Simulation summary

ErMgAu (P-62m) by r2SCAN meta-GGA → shear modulus of elasticity 26 GPa, elastic modulus (E) 70 GPa
DyIrAl (101) surface (Pnma), slab: large by RPBE → adsorption energy of CO calculated with the RPBE functional -1.75 eV